Sr₂Ag₂SeTeF₂ in Cmm2, #35 was studied in r2SCAN+D3(BJ)-ATM+SOC (remark: doubtful: it includes the strain energy of another functional's geometry), where its E − E(P4mm ordering) equals 2.317 meV per atom.